Simulation summary

| compound | system | functional | remark | result |
|---|---|---|---|---|
| amorphous In2O3 | O atom (bonded to 3 In; 3.21 Å from the defect) at an O vacancy (charge +2; the missing O was bonded to 4 In; nearest metals In at 2.1 Å, In at 2.2 Å, In at 2.9 Å, In at 3.0 Å and In at 3.9 Å) | LAK on r2SCAN geometries | such values missed their lab check; a learned potential made the glass | ¹⁷O quadrupolar coupling constant C_Q 5.11 MHz |
| amorphous phase of In-Ga-Zn-O with 5:1:3 cation stoichiometry | O atom (bonded to 1 In, 1 Ga and 2 Zn; 3.65 Å from the defect) at an O vacancy (charge +2; the missing O was bonded to 2 In and 2 Zn; nearest metals In at 2.4 Å, Zn at 2.5 Å, Zn at 2.5 Å, In at 2.7 Å and Zn at 3.0 Å) | LAK on r2SCAN geometries | such values missed their lab check; a learned potential made the glass | ¹⁷O quadrupolar coupling constant C_Q -2.68 MHz |
| InGaZnO4 quenched into the amorphous state at 270 K ps⁻¹ | O atom (bonded to 2 In and 1 Ga; to 3 In and 1 Ga without the defect; 2.84 Å from the defect) at an O vacancy holding one H (charge +1; as H on metal; the missing O was bonded to 2 In and 2 Zn; nearest metals Zn at 1.7 Å, Zn at 2.0 Å, In at 2.1 Å, In at 3.0 Å and In at 3.5 Å) | DFT (r2SCAN) | such values missed their lab check; a learned potential made the glass | ¹⁷O quadrupolar coupling constant C_Q 4.48 MHz; asymmetry ηQ of the quadrupole coupling tensor 0.12 |
| amorphous Ga-Zn oxide (Ga:Zn = 5:1) | O atom (bonded to 3 Ga at 1.84 to 1.96 Å) (the higher in coupling of 2 such), defect-free, quenched sample 2 | DFT (r2SCAN) | such values missed their lab check; a learned potential made the glass | ¹⁷O quadrupolar coupling constant C_Q 5.21 MHz; asymmetry ηQ of the quadrupole coupling tensor 0.25 |
| amorphous phase of In-Ga-Zn-O with 10:1:1 cation stoichiometry | O atom (bonded to 3 In; 3.98 Å from the defect) at an O vacancy (charge +2; the missing O was bonded to 4 In; nearest metals In at 2.1 Å, In at 2.3 Å, In at 2.7 Å, In at 2.9 Å and In at 3.2 Å) | DFT (r2SCAN) | such values missed their lab check; a learned potential made the glass | ¹⁷O quadrupolar coupling constant C_Q 3.66 MHz; asymmetry ηQ of the quadrupole coupling tensor 0.65 |
| a-In-Zn-O (cation ratio In:Zn = 1:1) | O atom (bonded to 1 In and 2 Zn; 3.63 Å from the defect) at an O vacancy (charge +2; the missing O was bonded to 1 In and 3 Zn; nearest metals Zn at 1.9 Å, In at 2.1 Å, Zn at 2.2 Å, Zn at 3.1 Å and Zn at 3.2 Å) | LAK on r2SCAN geometries | such values missed their lab check; a learned potential made the glass | ¹⁷O quadrupolar coupling constant C_Q 3.37 MHz |
| amorphous phase of In-Ga-Zn-O with 1:4:1 cation stoichiometry | O atom (bonded to 2 In and 2 Ga; 3.47 Å from the defect) at interstitial H (charge -1; as a hydroxyl; nearest metals Ga at 2.4 Å, Ga at 2.5 Å, In at 2.6 Å, Ga at 2.7 Å and In at 2.9 Å) | DFT (r2SCAN) | such values missed their lab check; a learned potential made the glass; metals trap two of the electrons, and in HSE06 such forms are almost never as stable as charge +1; includes a lasting rearrangement of the glass | ¹⁷O quadrupolar coupling constant C_Q 2.80 MHz; asymmetry ηQ of the quadrupole coupling tensor 0.45 |
| a-In-Ga-O (cation ratio In:Ga = 3:1) | O atom (bonded to 4 In at 2.11 to 2.34 Å), defect-free, melt-quenched sample 4 | DFT (r2SCAN) | such values missed their lab check; a learned potential made the glass | ¹⁷O quadrupolar coupling constant C_Q 3.04 MHz; asymmetry ηQ of the quadrupole coupling tensor 0.48 |
| amorphous phase of In-Ga-Zn-O with 4:1:1 cation stoichiometry | O atom (bonded to 3 In; 3.63 Å from the defect) at an O vacancy (charge 0; the missing O was bonded to 4 In; nearest metals In at 1.7 Å, In at 1.9 Å, In at 2.4 Å, In at 2.7 Å and In at 3.5 Å) | DFT (r2SCAN) | such values missed their lab check; a learned potential made the glass | ¹⁷O quadrupolar coupling constant C_Q 3.34 MHz; asymmetry ηQ of the quadrupole coupling tensor 0.37 |
| amorphous phase of In-Ga-Zn-O with 3:2:1 cation stoichiometry | O atom (bonded to 3 Ga at 1.85 to 1.87 Å), defect-free, melt-quenched sample 1 | r2SCAN with semicore states | such values missed their lab check; a learned potential made the glass | ¹⁷O quadrupolar coupling constant C_Q 4.75 MHz |
| amorphous In-Ga-Zn oxide (In:Ga:Zn = 3:1:1) | O atom (bonded to 1 In and 3 Zn; 2.71 Å from the defect) at interstitial H (charge +1; as a hydroxyl; nearest metals Zn at 2.5 Å, In at 2.7 Å, Zn at 2.7 Å, In at 2.8 Å and Zn at 2.8 Å) | DFT (r2SCAN) | such values missed their lab check; a learned potential made the glass | ¹⁷O quadrupolar coupling constant C_Q 2.06 MHz; asymmetry ηQ of the quadrupole coupling tensor 0.32 |
| a-In-Ga-O (cation ratio In:Ga = 1:5) | O atom (bonded to 3 Ga; 3.87 Å from the defect) at an O vacancy (charge +2; the missing O was bonded to 3 Ga; nearest metals Ga at 2.1 Å, Ga at 2.6 Å, Ga at 2.7 Å, Ga at 3.1 Å and Ga at 3.4 Å) | DFT (r2SCAN) | such values missed their lab check; a learned potential made the glass; includes a lasting rearrangement of the glass | ¹⁷O quadrupolar coupling constant C_Q 4.79 MHz; asymmetry ηQ of the quadrupole coupling tensor 0.54 |